DFT results

formula, space group, case, functional, remark, result, lab value
PbCd5S3Se3, Cm, "neutral Se interstitial, 36-atom cell", r²SCAN, -, theoretical gap between filled and empty levels 1.274 eV, -
CaMnOS, Cmc21, "neutral Mn interstitial, 32-atom cell, from the pure elements", r²SCAN, not the ground state, formation energy 3.04 eV, -
CdSnPAs, P1, "Bi substituting for P, 1 in 10", r²SCAN, -, substitution energy 0.79 eV, -
GeO, "Pca21, orthorhombic", "nanosheet, 1 layer", r2SCAN+rVV10, -, electron affinity 2.49 eV, -
Nb2F5, "Im-3m, cubic", "neutral native Nb interstitial, 42-atom cell, Nb-rich", MS-PBEl, doubtful: it includes the strain energy of another functional's geometry, formation energy 2.80 eV, -
YAg2Al, Fm-3m, "(110) surface, 9.5 Å film", DFT-LDA, -, density of states within about 0.2 eV of the Fermi level 0.572 states/eV per atom, -
Mg14InSn, P4/mmm, "neutral Mg interstitial, 32-atom cell, from the pure elements", HSE, doubtful: it includes the strain energy of another functional's geometry, formation energy 2.06 eV, -
La2CrIr3P4, "P-4m2, tetragonal", "neutral Cr on the P site (site 1 of 3), 30-atom cell, from the pure elements", HSE, not the ground state; doubtful: it includes the strain energy of another functional's geometry, formation energy 2.68 eV, -
Mg2NiSO3, "Amm2, orthorhombic", -, HSE, doubtful: it includes the strain energy of another functional's geometry, formation energy -1.75 eV per atom, -
Zr4SnSe5Te5, "P3m1, trigonal", "neutral Se vacancy (site 2 of 5), 45-atom cell, from the pure elements", HSE06+D3(BJ), doubtful: it includes the strain energy of another functional's geometry, formation energy 3.81 eV, -
Zr3GeO8, I-42m, "P substituting for Ge, 1 in 4", r2SCAN+rVV10, -, substitution energy 0.69 eV, -
KNa2PO3S, "Cm, monoclinic", -, MS-B86bl, -, theoretical widest gap near the Fermi level 4.795 eV; theoretical gap between filled and empty levels 4.795 eV, -
WPtNi, I4mm, "(110) surface, 9.6 Å film", DFT-LDA, doubtful: it includes the strain energy of another functional's geometry, surface energy 3.09 J/m², -
Zr4InTe8, R-3m, "neutral N interstitial, 26-atom cell", DFT-LDA, -, density of states within about 0.4 eV of the Fermi level 0.350 states/eV per atom, -
W5Mo3, "R32, rhombohedral", "neutral N in an interstitial position, 32-atom cell", r2SCAN+SOC, -, density of states within about 0.4 eV of the Fermi level 0.503 states/eV per atom, -
Zr3As2(001) slab, "Pnma, orthorhombic", 10.1 Å film, HSE, -, theoretical band gap 0.00 eV, -
Hf12TeS3, P1, -, optPBE-vdW, -, density of states within about 0.4 eV of the Fermi level 0.707 states/eV per atom; energy of mixing from Hf3Te and Hf3S in the I-4 structure 19.59 meV/atom, -
MgO, Fm-3m, "Nb substituting for Mg, 3.7% Nb", r²SCAN, -, theoretical widest gap near the Fermi level 3.991 eV; theoretical gap between filled and empty levels 1.378 eV, "undoped MgO (magnesia, Fm-3m): band gap = 7.8 eV"
Ba3AlN3, "P63/m, hexagonal", "neutral Ba vacancy, 42-atom cell, from the pure elements", HSE, doubtful: it includes the strain energy of another functional's geometry, formation energy 5.01 eV, -
Mo2Si3C5(010) slab, "Imm2, orthorhombic", 22.9 Å film, r2SCAN+SOC, doubtful: it includes the strain energy of another functional's geometry, surface energy 1.61 J/m², -
WMoC2(100) slab, "Imm2, orthorhombic", 7.2 Å film, EV93, -, work function 3.93 eV, -
Cu4In4Se5S3, "Imm2, orthorhombic", -, B3LYP, -, onset of strong absorption (10 per μm) 2.354 eV; reflectance at 589 nm 24.43 %; refractive index at 589 nm 2.910; extinction coefficient at 589 nm 0.341; refractive index at 193 nm 2.514; extinction coefficient at 193 nm 1.558, -
SC16 GaAs, "Pa-3, cubic", "Cl replacing As, 1 in 16", r²SCAN, -, lattice constant a 6.989 Å; mean distance from the doped site to its 4 nearest neighbours 2.848 Å; change in volume per atom 1.202 %, -
Hf2ZrTiSe8, "C2/m, monoclinic", -, PET-OMAD-S+D3(BJ) (machine-learned potential), -, bulk modulus 46 GPa, -
VFe4Al3, "P4/mmm, tetragonal", "In replacing Al (site 2 of 2), 1 in 12", GGA-PBEsol, doubtful, net spin moment of the cell 5.574 μB, -
In6AsSb5, "C2, monoclinic", "neutral Sb vacancy (site 2 of 5), 36-atom cell", r²SCAN, -, theoretical gap between filled and empty levels 0.000 eV, -
Pd7Ge, Fm-3m, "neutral Ge vacancy, 32-atom cell, Pd-rich", GGA-PBEsol, -, formation energy 1.45 eV, -
CuSbTe, "P213, cubic", "I replacing Te, 1 in 8", GGA-PBEsol, -, substitution energy 0.24 eV, -
WPt3, "Pmmn, orthorhombic", -, r²SCAN, -, volume 15.2 Å³ per atom, -
InNbO4, P2/c, "Li substituting for In, 1 in 8", r²SCAN, -, net spin moment of the cell 2 μB; largest spin moment on one atom 0.653 μB, -
FrScSe2(11-20) slab, "P63/mmc, hexagonal", 8.0 Å film, N12-SX, -, electron affinity 1.54 eV, -
NpAs2(100) slab, "P4/nmm, tetragonal", 5.9 Å film, DFT-LDA, doubtful: it includes the strain energy of another functional's geometry, surface energy 1.66 J/m², -